Computed values

RPBE//r²SCAN+rVV10 gives the reaction Te (adatom) + Si (top layer) → Te (top layer) + Si (adatom) (incorporation of an adatom) on clean Si(001)-2×1, strained by −1.5% in its plane (2.29 nm² cell) (remark: not checked against measurements) an energy of incorporation, negative when favorable of 0.41 eV.
scalar-relativistic r²SCAN predicts that an isolated Rb⁰–Te⁰ atom pair (lowest-energy state found, with respect to the isolated atoms) (remark: not checked against measurements) has an interatomic potential energy U(r) at r = 0.3 Å of 11242.3 eV, an interatomic potential energy U(r) at r = 0.35 Å of 7703.0 eV, an interatomic potential energy U(r) at r = 0.4 Å of 5336.0 eV, an interatomic potential energy U(r) at r = 0.45 Å of 3786.8 eV, an interatomic potential energy U(r) at r = 0.5 Å of 2783.2 eV and an interatomic potential energy U(r) at r = 0.6 Å of 1616.4 eV.
r²SCAN on r²SCAN+rVV10 geometries predicts that one CO2 molecule in amorphous Si-O-C network in which 9% of the atoms are C and none are H (model stoichiometry Si42C10O64) (at one cell's limiting aperture, a ring window of 9 Si and 9 O atoms, centered 2.43 Å from the closest atom of the undeformed glass, nearest contact C–O 2.52 Å) (remark: not checked against measurements; the glass is a bond-switching model; for the intact gas, which may also react with the glass) has an Ea for permeation (highest transition state on the easiest route through the glass vs. the free gas) of 0.46 eV and an ETS − E_min for diffusion (TS: highest point of the easiest path through the glass, min: lowest-energy site) of 0.69 eV.
HSE06-D3(BJ)//r²SCAN+rVV10 with a CCSD(T) cluster correction gives the etch step (*N)SiF3 + HCl(g) → *NH + SiClF3(g) (HCl breaking the last Si-N back bond; once the site has reacted with 2 HF) on OH/NH-terminated β-Si3N4(0001) (6.0 OH/nm², 6.0 NH/nm²) (supercell cross-section 1.50 nm²) (remark: r2SCAN+rVV10 missed its lab check on barriers; the reference surface relaxed to a lower form; the surface is metastable, as it has a lower form) a barrier height ΔE‡ above the adsorbed pre-reaction complex of 1.24 eV, an energy of the transition state with respect to the infinitely separated reactants of 0.81 eV and a ΔE‡_rev (adsorbed products → TS) of 1.26 eV.
r²SCAN on r²SCAN+rVV10 geometries gives a C atom (bonded to 3 H and In; one of 3 alike) of intact adsorbed InMe3 on Si(100)(2×1) with 0.5 ML OH and 0.5 ML H paired on each dimer, with OH confined to one side of the row (adsorbed at an areal density of 0.85/nm²) an atoms-in-molecules (AIM) charge on C in the ground state of -0.38 e, a C Bader charge (core-hole state, incl. hole charge) of -1.20 e, a number of electrons gained by the adsorbate on core-hole formation from Bader analysis, which overestimates the charge transfer of 0.08 and a spread of initial-state C 1s binding-energy shifts over like sites (maximum minus minimum) of 0.19 eV.
rev-vdW-DF2//r²SCAN+rVV10 gives the reaction CH3(g) + H* → CH4(g) (abstraction by a radical) at a surface Al atom on H-terminated AlN(0001) (0.75 ML H coverage, 1.00 nm² surface cell) (remark: not checked against measurements) a pre-reaction adsorption energy, negative when bound of -1.03 eV, a reaction energy from separated reactants to separated products of -1.11 eV, an energy of the adsorbed products relative to the separated reactants, before desorption of -1.56 eV and a desorption energy E_des (gaseous product) of 0.46 eV.
r²SCAN-D4//PBE0-D3(BJ) predicts that the gas-phase reaction ZrBr4 + HF → ZrFBr3 + HBr (remark: not checked against measurements) has a 298 K reaction enthalpy of -23.8 kJ/mol.
PBEsol ΔSCF on r²SCAN+rVV10 geometries gives a Cl atom (bonded to Al and 2 Ru of the surface) of reacted SiH2Cl2 (split into ClSi (on Ru), 2 × H (on Ru) and Cl (on Al and Ru)) on bare RuAl(110) (coverage 1.00 per nm²) (remark: its lab check passed, but had no case like this; other products may be lower) a Cl 2p3/2 core-level binding energy relative to EF (calibrated against one experimental peak) of 198.97 eV.
binary-encounter-Bethe (BEB) theory on Hartree-Fock orbitals with an ωB97M-V threshold predicts that gaseous LaHEt2 (name: diethylhydridolanthanum) (remark: not checked against measurements; Hartree-Fock's electronic state may differ from DFT's) has a total cross section for ionization by electron impact at 50 eV of 17.9 Å², a total cross section for ionization by electron impact at 70 eV of 18.4 Å², a total cross section for ionization by electron impact at 100 eV of 17.5 Å², a total cross section for ionization by electron impact at 200 eV of 13.4 Å², a total cross section for ionization by electron impact at 500 eV of 7.69 Å² and a total cross section for ionization by electron impact at 1000 eV of 4.61 Å².
r²SCAN with half a core hole predicts that an O atom (neighbours Ga at 1.88 Å (which has 4 O), In at 2.10 Å (5 O), In at 2.11 Å (4 O); 2.62 Å from the defect) at an O vacancy (charge 0; the missing O was bonded to 4 In; nearest metals In at 1.7 Å, In at 1.9 Å, In at 2.4 Å, In at 2.7 Å and In at 3.5 Å) in amorphous In-Ga-Zn oxide (In:Ga:Zn = 4:1:1) (1 eV broadening, energy scale calibrated to ZnO's measured peak) (remark: not checked against measurements; a learned potential made the glass) has a maximum cross-section σ_max of the 1st of 2 O K-edge absorption peaks of 1.21 Mb and an O K-edge absorption cross section at the 2nd of 2 peaks of 0.42 Mb.
rev-vdW-DF2//r²SCAN+rVV10 gives the reaction Ru* + 3 Hacac(g) → Ru(acac)3(g) + 1.5 H2(g) at the added Ru atom (originally bonded to 3 Ru) on adatom on Ru(0001) (1.57 nm^2 surface supercell) (remark: not checked against measurements; its electronic state is in doubt) an overall ΔE per removed atom of -0.57 eV.
r²SCAN gives an O atom (neighbours Ga at 1.87 Å (which has 4 O), Ga at 1.94 Å (4 O), Zn at 2.06 Å (4 O), Ga at 2.26 Å (5 O); 2.4 Å from the defect) at an O vacancy (charge +1; the missing O was bonded to 3 Ga; nearest metals Ga at 1.9 Å, Ga at 2.1 Å, Ga at 2.4 Å, Ga at 2.4 Å and Ga at 3.2 Å) in amorphous Ga-Zn oxide (Ga:Zn = 5:1) (remark: not checked against measurements; a learned potential made the glass; this form is never the stable one in HSE06) a contact hyperfine parameter for O-17 of -51.3 MHz, a principal ¹⁷O HFCC (smallest in magnitude) of -36.2 MHz, a principal value of A(¹⁷O) with the second-largest magnitude of -36.3 MHz and a ¹⁷O HFC tensor principal value of greatest magnitude of -81.4 MHz.
r²SCAN+rVV10 gives Sb-doped wurtzite AlN with Sb on 33.3% of cation sites (zero stress, one Al32Sb16N48 special quasirandom structure (SQS), single-domain) (remark: this method missed its lab check; the gap is narrow, which makes responses unsure) a d31 piezoelectric coefficient of -0.4 pm/V and a d15 piezoelectric coefficient of -0.6 pm/V.
HSE06 on r²SCAN geometries predicts that a Ga atom (bonded to 4 O at 1.81 to 1.95 Å) in amorphous mixed oxide of indium, gallium and zinc in the atomic proportions 1:3:6 (quenched structure 4, no defects) (remark: such values missed their lab check; a learned potential made the glass) has a gallium-71 quadrupolar coupling C_Q of 25.9 MHz.
binary-encounter-Bethe (BEB) theory on Hartree-Fock orbitals with an ωB97M-V threshold gives gaseous VCl3(SH) (name: trichloro(sulfanyl)vanadium) (remark: not checked against measurements; its ionization threshold is unsure; Hartree-Fock's electronic state may differ from DFT's) an electron-impact ionisation rate coefficient for Maxwellian electrons at kT = 2 eV of 2.5e-16 m³/s, an electron-impact ionisation rate coefficient for Maxwellian electrons at kT = 3 eV of 2.4e-15 m³/s, an electron-impact ionisation rate coefficient for Maxwellian electrons at kT = 5 eV of 1.8e-14 m³/s and an electron-impact ionisation rate coefficient for Maxwellian electrons at kT = 10 eV of 1e-13 m³/s.
r²SCAN+rVV10 gives Te-substituted Pbca ZrO2 (antipolar orthorhombic), Te/(all cations) = 3.12% (stress-free, Zr31TeO64 SQS supercell, one configuration) an effective CN of Te of 4.5, a mean bond length around Te of 2.074 Å, an effective CN of Zr of 6.8, a mean bond length around Zr of 2.151 Å, an effective CN of O of 3.4 and a mean bond length around O of 2.147 Å.
r²SCAN+rVV10 gives polar orthorhombic Hf0.5Zr0.5O2 (space group 29) with a cation-site Ce fraction of 6.25% ((001) film, εxx = εyy = -1%, single SQS cell (Hf15Zr15Ce2O64)) an average Born effective charge of Ce of 5.52 e, an average Born effective charge of Hf of 5.28 e, an average Born effective charge of Zr of 5.37 e and an average Born effective charge of O of -2.67 e.
HSE predicts that (Al, W) co-doped monoclinic Hf0.5Zr0.5O2 (P21/c) with 6.25% Al and 3.12% W on the cation sites (stress-free, Zr15Hf14Al2WO64 SQS supercell, one configuration) (remark: not checked against measurements) has a direction-averaged optical permittivity of 4.38.
r²SCAN gives CaPt5 (P6/mmm) (remark: not checked against measurements) a ballistic conductance per unit area across the (0001) plane of 0.721 ×10¹⁵ S/m², a ballistic conductance per unit area across the (10-10) plane of 0.514 ×10¹⁵ S/m², a ballistic conductance per unit area across the (11-20) plane of 0.525 ×10¹⁵ S/m², a ballistic conductance per unit area across the (10-11) plane of 0.706 ×10¹⁵ S/m² and an average Sharvin conductance per unit area over all plane orientations of 0.641 ×10¹⁵ S/m².
transition-state theory on ωB97M-V//r²SCAN+rVV10 gives the reaction O-H* + HfCp(NMe2)3 → O-Hf(C5H5)(NMe2)2* + HNMe2 (HfCp(NMe2)3 = (cyclopentadienyl)tris(dimethylamido)hafnium) at a full inhibitor layer of (dimethylamino)trimethylsilane (bound by SiMe3(NMe2) + H* → SiC3H9* + C2H7N; 2.8 per nm²) on a-SiO2 slab with 4.1 surface OH per nm² (10 Pa gas pressure, 1.45 nm² cell) (remark: not checked against measurements; a spectator ligand has slipped on or left its metal; from a constrained structure, not a true saddle; one patch of a glass that a learned potential made; the slab has a lower form; with estimated vibrations) a log10(k_rev/s⁻¹) at 250 °C of 10.2.
r²SCAN predicts that a Ga atom (bonded to 4 O; 2.53 Å from the defect) at interstitial H (charge -1; as a hydroxyl; nearest metals Ga at 2.4 Å, Ga at 2.5 Å, Zn at 2.5 Å, Zn at 3.2 Å and In at 3.4 Å) in a-InGaZnO4 (low density, 4.75 g/cc) (remark: such values missed their lab check; a learned potential made the glass; metals trap two of the electrons, and in HSE06 such forms are almost never as stable as charge +1; includes a lasting rearrangement of the glass) has a gallium-71 quadrupolar coupling C_Q of 13.2 MHz and an electric-field-gradient (EFG) asymmetry η of 0.82.
transition-state theory on RPBE-D3(0) on r²SCAN+rVV10 geometries predicts that one He atom on free-standing monolayer h-BN with a triangular nine-atom hole (six B and three N) whose 9 rim atoms each carry one H (remark: not checked against measurements; rough, by a factor of ten or more; no tunnelling) has a log10 of the permeation rate per pore in s⁻¹ from the gas at 1 bar and 25 °C of 8.5 and a log10 of the permeation rate per pore in s⁻¹ from the gas at 1 bar and 400 °C of 8.3.
LAK on r²SCAN geometries gives an O atom (bonded to 3 In and 1 Ga; to 2 In and 2 Ga without the defect; 2.51 Å from the defect) at interstitial H (charge -1; as H on metal; nearest metals Ga at 1.7 Å, Ga at 2.2 Å, In at 2.3 Å, In at 2.9 Å and Ga at 3.1 Å) in amorphous In-Ga-O with In:Ga = 1:1 (remark: such values missed their lab check; a learned potential made the glass; usually not the lowest form at this charge; includes a lasting rearrangement of the glass) a ¹⁷O quadrupole coupling constant (C_Q) of 2.38 MHz.
r²SCAN predicts that a-In-Zn-O (In:Zn = 2:1) containing an O_i defect (at a site where it rests at charge 0 as a peroxide ion, with O bonded to Zn at 2.03 Å, In at 2.18 Å, Zn at 2.44 Å, and O bonded to Zn at 2.09 Å, In at 2.28 Å, In at 2.56 Å) (remark: a learned potential made the glass; not checked against measurements, and a related check on crystals missed; one site in one model) has a transition level ε(2-/0) measured from the VBM of 0.66 eV.
HSE06+rVV10 on r²SCAN+rVV10 geometries predicts that single Ni atom on suspended single-layer 1T-PtSe2 with one V_Se in the top face (adsorbed from above, 47-atom sheet supercell) has an ε_HOMO relative to E_vac on the atom's side of -5.98 eV and an energy of the lowest unoccupied state referenced to the atom-side vacuum level of -4.38 eV.
ωB97M-V//ωB97X-D3(BJ) gives ion-pair production in the gas phase (e + TeOF → TeO⁺ + F⁻ + e) (remark: not checked against measurements) a thermochemical threshold at 0 K of 9.69 eV.
RPBE-D3//r²SCAN+rVV10 gives TiCl4 on 4H-SiC(0001) terminated by one H atom per surface Si atom (molecular adsorption, coverage 1.02 nm⁻²) (remark: not checked against measurements) an Ead (negative values indicate attraction to the surface) of -0.35 eV.
TASK on r²SCAN geometries gives InAs (F-43m) with B on 6.25% of the In sites (1.1×10²¹ cm⁻³) (periodic array of neutral dopants, at the undoped r2SCAN+rVV10 lattice, no spin-orbit coupling) (remark: the same calculation in HSE06 missed its lab check) a calculated energy gap change due to doping, between the band edges of host character of -0.251 eV.
r²SCAN predicts that an In atom (bonded to 6 O; to 5 O without the defect; 2.79 Å from the defect) at interstitial H (charge -1; as a hydroxyl; nearest metals In at 2.5 Å, In at 2.5 Å, In at 2.6 Å, In at 2.8 Å and In at 2.8 Å) in amorphous In2O3 (remark: such values missed their lab check, which had only other elements; a learned potential made the glass; it may ionize in a larger cell; metals trap two of the electrons, and in HSE06 such forms are almost never as stable as charge +1; includes a lasting rearrangement of the glass) has a C_Q(¹¹⁵In) of 343 MHz and an electric-field-gradient (EFG) asymmetry η of 0.16.
r²SCAN+rVV10 predicts that one triplet O2 molecule in Si28B24N54C8H10 model of amorphous SiBCN with 8 at.% hydrogen (most stable location in one simulation box, center-to-nearest-atom distance in undisturbed glass: 3 Å, shortest contact: O···H 2.94 Å) (remark: not checked against measurements; the glass is a bond-switching model; bonds of the glass change; the search can miss sites where the gas takes an electron or reacts; counted from a lower form of the glass) has a ΔE_sol (free gas → dissolved state, negative if exothermic) of -0.37 eV and a ZPE correction to E_sol of 0.02 eV.
r²SCAN with HSE06 band edges gives a Cu-on-Li substitution in ferroelectric lithium niobate (remark: less sure for a partly filled d or f shell; the carriers may be the host's own; a charge may not be stable; the host's gap is unsure; this method missed its lab check) a transition level ε(3+/4+) measured from the VBM of 0.69 eV, a transition level ε(3+/4+) measured down from the CBM of 4.34 eV, a transition level ε(2+/3+) measured from the VBM of 0.83 eV and a transition level ε(2+/3+) measured down from the CBM of 4.20 eV.
CCSD(T)//ωB97X-D3(BJ) gives the dissociative (e,2e) reaction of gas-phase MgO leading to O⁺ and atomic Mg (remark: not checked against measurements) a thermochemical threshold at 0 K of 15.70 eV.